Task: estimate the TASK result for ScGaAl₂N₄ (P4̄2m).
Answer: hole mass (harmonic mean over directions) 2.266 m_e